Simulation summary

rev-vdW-DF2 gives rhombohedral PtN2O2 (R-3m) a lowest optical-branch frequency at the BZ center (negative for an imaginary mode) of 57.22 cm^-1. PET-OMAD-S (machine-learned potential) gives Li2HfZnIn2 (I4mm) an aggregate shear-wave velocity VS of 2.005 km/s and a ΘD (elastic) of 254.8 K. DFT-PBEsol gives YMgPd6 (P4/mmm) (on the lattice of CaMgPd6) an electrical resistivity at 300 K of 16.5 μΩ cm. r2SCAN+D3(BJ) gives In3Ga3S3TeSe2 (P31m) a reciprocal of the direction-averaged inverse hole effective mass of 0.411 m0, a largest normal-mode wavenumber at the simulation cell's Brillouin-zone center of 296.1 cm^-1 and an alloy formation enthalpy from the P3m1 parent compounds InGaSSe and InGaSTe of -1.190 meV/atom. DFT-r2SCAN gives triclinic Mg4Pt3AuAlGa (P1) a mean Al–neighbor distance (4 nearest neighbors) of 2.484 Å. DFT-PBEsol gives rhombohedral BaSr2Al4O9 (R-3m) (remark: without LO-TO splitting) a highest-frequency Γ mode without LO–TO splitting of 754 cm^-1. vdW-DF3-opt2 predicts that beta-Si3N4 (P63/m) (+3.38% shear strain between [0001] and [11-20]) has a strain energy of 3.650 meV/atom and a stress in shear of 3.267 GPa. DFT-HSE06 predicts that monoclinic CaHfSiO5 (C2/c) has a calculated minimum direct band gap of 6.786 eV. DFT-r2SCAN gives monoclinic ordered Cs0.2Na0.8H (C2/m) a mass density of 2.091 g/cm3, a nearest-neighbor distance averaged over all atoms of 2.408 Å, a lattice parameter a of 11.39 Å, a b lattice parameter of 3.540 Å, a c of 9.927 Å and an angle between the a and c axes of the conventional cell of 114.2 °. HSE06+D3(BJ) predicts that monoclinic InGa5Se5S (Cm) (remark: without LO-TO splitting) has a highest-frequency Γ mode without LO–TO splitting of 341 cm^-1. DFT-PBEsol predicts that ScBiSe3 (P21/m) has an incompressibility of 28 GPa. DD-RSH-CAM predicts that orthorhombic CsKLi4AsP (Pmm2) (lattice fixed to that of CsRbLi4AsP) has a calculated band gap of 1.66 eV. DFT-r2SCAN gives hexagonal BaPt2Cu3 (P6/mmm) a ρλ product along [001] of 13.70 10⁻¹⁶ Ω m². optB88-vdW gives orthorhombic NiCu3Al2 (Cmmm) a volume of 12.6 Å³/atom. DFT-PBEsol gives orthorhombic CdZn3SeTeS2 (Pmm2) a polycrystalline shear modulus in the Voigt-Reuss-Hill approximation of 25.16 GPa, a VRH Young's modulus of 66.55 GPa, an isotropic Poisson ratio (VRH) of 0.323, a longitudinal acoustic velocity (polycrystalline average) of 4.320 km/s and an aggregate shear-wave velocity VS of 2.211 km/s. DFT (LDA) gives AuSnSb (F-43m) a lowest optical-branch frequency at the BZ center (negative for an imaginary mode) of 96.04 cm^-1. MACE-MPA-0+D3(BJ) (machine-learned potential) gives tetragonal AuH4WNS4 (I-4) (remark: without LO-TO splitting) a highest-frequency Γ mode without LO–TO splitting of 3222 cm^-1. DFT-r2SCAN gives hexagonal Ru5Cu (P-6m2) a volume of 13.3 Å³/atom. PET-OMat-S+D3(BJ) (machine-learned potential) gives rhombohedral ScAgSe2 (R3m) (+3% uniaxial deformation along [0001]) a strain energy of 5.330 meV/atom and a tension-positive uniaxial stress of 2.565 GPa. r2SCAN+SOC predicts that orthorhombic Fr4AuBr3 (Cmmm) has a conduction-band effective mass of 0.58 m0. DFT-PBEsol predicts that hexagonal CsLiTe (P-6m2) has a C33 of 31.52 GPa, a C44 of 10.02 GPa, an isotropic Poisson ratio (VRH) of 0.240, a longitudinal acoustic velocity (polycrystalline average) of 2.848 km/s, an aggregate shear-wave velocity VS of 1.666 km/s and a ΘD (elastic) of 166.4 K. PBEsol+DMFT gives PtMn3B2 (Fmm2) a largest paramagnetic-state d-shell local moment at long times of 2.573 Bohr magnetons and a largest instantaneous d-electron local moment of 3.029 Bohr magnetons. DFT-PBEsol predicts that tetragonal LuMnNiGe2 (I-4m2) has a volume of 15.4 Å³/atom. SG4 predicts that cubic Ir3In (Pm-3m) has a volume of 15.2 Å³/atom.